First-principles data

Task: estimate the r2SCAN+rVV10 result for the etch step HCl(g) → Cl (on 1 Ir) + H (on 1 O) (HCl splitting its H-Cl bond, starting over Ir and O) on bare IrO2(110) (1.20 nm² cell) (remark: not checked against measurements; no saddle was found).
Answer: activation barrier from the start of the path 0.00 eV

Task: estimate the ωB97M-V//r2SCAN+rVV10 with a CCSD(T) cluster correction result for the reaction O-H* + BCl3 → O-BCl2* + HCl (first ligand exchange) on OH/H-terminated Ge(100)-(2×1), one of each per dimer, with all OH groups on the same side of the dimer row (1.28 nm² cell) (remark: r2SCAN+rVV10 missed its lab check on barriers).
Answer: surface reaction barrier from the adsorbed reactant, E<sub>act</sub> 1.04 eV, transition-state energy relative to the separated reactants -0.45 eV and reverse reaction barrier relative to the adsorbed product state 0.71 eV

Task: estimate the HSE06-D3(BJ)//r2SCAN+rVV10 result for the reaction OH* + CF3C2H4SH → C3H4F3S* + H2O on amorphous HfO2 with 6.7 OH per nm² (1.19 nm² cell) (remark: r2SCAN+rVV10 missed its lab check on barriers; one patch of a glass that a learned potential made).
Answer: E<sub>TS</sub> − E<sub>IS</sub>, with the adsorbed state as initial state (IS) 0.15 eV and transition-state energy relative to the separated reactants -0.99 eV

Task: estimate the RPBE//r2SCAN+rVV10 result for the reaction O-Mg(C5H5)* + H2O + H2O → O-Mg(OH)* + CpH + H2O (co-reactant's ligand exchange; following O-H* + MgCp2 → O-Mg(C5H5)* + CpH; the grafted Mg is bonded to one O and one OH of the surface) on α-cristobalite SiO2(101) with 4.9 single silanols per nm² (1.63 nm² cell) (remark: r2SCAN+rVV10 missed its lab check on barriers).
Answer: surface reaction barrier from the adsorbed reactant, E<sub>act</sub> 1.03 eV, transition-state energy relative to the separated reactants 0.02 eV, reverse reaction barrier relative to the adsorbed product state 0.77 eV and maximum uphill energy along the full pathway through desorption, from any state to any later one 1.03 eV

Task: estimate the ωB97M-V//r2SCAN+rVV10 result for the reaction O-H* + (O)2Hf(NEtMe)2* → (O)3Hf(NEtMe)* + HNEtMe (later ligand exchange; following O-H* + Hf(NEtMe)4 → O-Hf(NEtMe)3* + HNEtMe and then O-H* + O-Hf(NEtMe)3* → (O)2Hf(NEtMe)2* + HNEtMe; the grafted Hf is bonded to two O and one OH of the surface) on hydroxylated α-Al<sub>2</sub>O<sub>3</sub> substrate, (0001) face, bridging OH site density 15.3 nm⁻² (1.37 nm² cell) (remark: r2SCAN+rVV10 missed its lab check on barriers).
Answer: ΔE‡ 0.13 eV, reverse reaction barrier relative to the adsorbed product state 1.09 eV and maximum uphill energy along the full pathway through desorption, from any state to any later one 1.08 eV

Task: estimate the RPBE//r2SCAN+rVV10 result for the reaction SiH(NMe2)3 → Si(NMe2)3* + H* (SiH(NMe2)3 = tris(dimethylamino)silane) on bare Cu(111) (0.88 nm² cell) (remark: r2SCAN+rVV10 missed its lab check on barriers).
Answer: E<sub>TS</sub> − E<sub>IS</sub>, with the adsorbed state as initial state (IS) 0.27 eV and transition-state energy relative to the separated reactants 1.45 eV

Q: What does RPBE//r2SCAN+rVV10 give for the etch step (*Si)2(*SiH)Ge(OH) + H2O(g) → (*Si)2Ge(OH)2 + *SiH2 (H2O breaking the Ge-Si dimer bond) on Si0.5Ge0.5(100)-(2×1), with one H on each dimer atom (at the Ge that starts bonded to O at 1.81, Si at 2.40, Si at 2.42 and Si at 2.46 Å, whose 2.46 Å bond breaks, 1.22 nm² cell) (remark: r2SCAN+rVV10 missed its lab check on barriers; one random arrangement of the alloy)?
A: The E(TS) − E(adsorbed reactants) is 1.48 eV, the transition-state energy relative to the separated reactants is 1.42 eV and the E<sub>a</sub>,rev is 1.14 eV.

Q: What does RPBE//r2SCAN+rVV10 give for the reaction PH3(g) → PH2* + H* (dissociative adsorption; PH2 goes to the Ga atom and H to the P atom) at the two atoms of one dimer (bare Ga and bare P) on (2×4) mixed-dimer phase of the bare GaP(001) surface (2.36 nm² cell) (remark: r2SCAN+rVV10 missed its lab check on barriers)?
A: The surface reaction barrier from the adsorbed reactant, E<sub>act</sub> is 0.95 eV, the transition-state energy relative to the separated reactants is 0.66 eV and the E<sub>a</sub>,rev is 1.21 eV.

Q: What does r2SCAN+rVV10 give for the etch step HBr(g) → Br (on 1 Mg) + H (on 1 O) (HBr splitting its H-Br bond, starting over Mg and O) on bare (100) facet of MgO (1.41 nm² cell) (remark: not checked against measurements; no saddle was found)?
A: The activation barrier from the start of the path is 0.00 eV.

Task: estimate the RPBE//r2SCAN+rVV10 result for the reaction Hacac → acac* + H* (by O-H scission; Hacac = acetylacetone (enol)) on bare Mo(110) (1.12 nm² cell) (remark: r2SCAN+rVV10 missed its lab check on barriers).
Answer: E<sub>TS</sub> − E<sub>IS</sub>, with the adsorbed state as initial state (IS) 0.52 eV and transition-state energy relative to the separated reactants -0.09 eV

Task: estimate the HSE06-D3(BJ)//r2SCAN+rVV10 result for the reaction N-H* + HfCp(NMe2)3 → N-Hf(C5H5)(NMe2)2* + HNMe2 (first ligand exchange) on β-Si<sub>3</sub>N<sub>4</sub> (0001) surface with NH<sub>2</sub> and NH densities of 6.0 and 6.0 nm⁻², respectively (1.50 nm² cell) (remark: r2SCAN+rVV10 missed its lab check on barriers).
Answer: surface reaction barrier from the adsorbed reactant, E<sub>act</sub> 1.16 eV, transition-state energy relative to the separated reactants 0.23 eV and reverse reaction barrier relative to the adsorbed product state 0.30 eV

Q: What does rev-vdW-DF2//r2SCAN+rVV10 give for the reaction [C5H7O2]* + MoOF4 → F* + [C5H7O2]MoOF3* at a full inhibitor layer of acetylacetone (enol) (bound by Hacac → C5H7O2* + ½ H2; 2.7 per nm²) on clean (110) facet of W (1.48 nm² cell) (remark: not checked against measurements; an unconfirmed saddle; the adsorbed precursor is ionized, so this holds only at about one per cell)?
A: The E<sub>TS</sub> − E<sub>IS</sub>, with the adsorbed state as initial state (IS) is 1.01 eV.